Computed values

r2SCAN+rVV10 predicts that Ir(100) [Fm-3m] on MgGeN2(010) [Pna21] (remark: this method failed a lab check: work of separation) has an ideal work of separation of 2.96 J m-2.
r2SCAN+rVV10 gives Pt2Si(101) [I4/mmm] on Zr5Te6(10-10) [P-3m1] an ideal work of separation of 1.93 J m-2, a d_min (film–substrate) of 2.82 Å and a V_CPD of 0.722 eV.
r2SCAN+rVV10 gives ZnAl2Se4(100) [I-4] on SrTiO3(100) [Pm-3m] an ideal work of separation of 0.283 J m-2, a d_min (film–substrate) of 3.19 Å and an interfacial dipole of 0.457 eV.
r2SCAN+rVV10 predicts that SrMg(100) [Pm-3m] on CsF(100) [Fm-3m], fit 2 (remark: this method failed a lab check: work of separation) has an ideal work of separation of 0.556 J m-2.
r2SCAN+rVV10 gives Cu2O(110) [Pn-3m] on KPrS2(10-14) [R-3m] an ideal work of separation of 1.43 J m-2, a d_min (film–substrate) of 2.08 Å and an interfacial dipole of 0.619 eV.
r2SCAN+rVV10 gives CaS(100) [Fm-3m] on K2HgO2(001) [I4/mmm] an ideal work of separation of 0.546 J m-2, a d_min (film–substrate) of 2.88 Å and an interfacial dipole of 2.84 eV.
r2SCAN+rVV10 gives KHoS2(10-14) [R-3m] on ZnPtF6(01-12) [R-3] an ideal work of separation of 0.431 J m-2, a d_min (film–substrate) of 2.28 Å and an interfacial dipole of -1.46 eV.
r2SCAN+rVV10 gives CaWO4(001) [I41/a] on BaMg2P2(0001) [P-3m1] an ideal work of separation of 0.997 J m-2, a d_min (film–substrate) of 1.97 Å and an interfacial dipole of 0.193 eV.
r2SCAN+rVV10 gives MnF2(110) [P42/mnm] on ZnF2(110) [P42/mnm] an ideal work of separation of 1.43 J m-2, a d_min (film–substrate) of 2.00 Å and an interfacial dipole of -0.0669 eV.
r2SCAN+rVV10 predicts that Hf2Ge(211) [I4/mcm] on Nb(110) [Im-3m] has an ideal work of separation of 4.12 J m-2, a d_min (film–substrate) of 2.64 Å and a V_CPD of -0.420 eV.
r2SCAN+rVV10 gives NaCl(100) [Fm-3m] on KI(100) [Fm-3m] an ideal work of separation of 0.183 J m-2, a d_min (film–substrate) of 3.19 Å and an interfacial dipole of -0.0581 eV.
r2SCAN+rVV10 predicts that CoGe2(201) [Cmce] on Ir(100) [Fm-3m], fit 3 has an ideal work of separation of 4.52 J m-2, a d_min (film–substrate) of 2.42 Å and a V_CPD of -0.866 eV.